{"compound": "1T-molybdenum ditelluride", "space_group": "P-3m1", "method": "HSE06", "remark": "doubtful: it includes the strain energy of another functional's geometry", "ΔE relative to 2H [meV per atom]": 223.9}
{"compound": "tungsten diselenide", "space_group": "P63mc", "method": "LDA", "ΔE relative to 2H [meV per atom]": 7.43}